DFT results

formula; symmetry; theory; remark; excess enthalpy over a mechanical mixture of Cm Al5Ga3Sb4As4 and Cm Al5In3Sb4As4 [meV/atom]
ordered Al0.625In0.125Ga0.25Sb0.5As0.5; P1; LDA; doubtful: it includes the strain energy of another functional's geometry; 4.708